Q: What does LDA give for Sn2P2S6 (space group Pc)?
A: The magnetic moment is 0.00 μB per atom.

Task: estimate the r²SCAN result for pseudo-hollandite RbCr5Se8.
Answer: formation energy -0.96 eV per atom

Task: estimate the r²SCAN result for rhombohedral LaFe12B6 (space group R-3m, no. 166).
Answer: formation energy -0.16 eV per atom

Q: What does PBE give for LiZn2AlS4 (space group Pmn21)?
A: The density is 3.02 g/cm³, the energy above competing phases is 5 meV/atom and the cohesive energy is 3.49 eV/atom.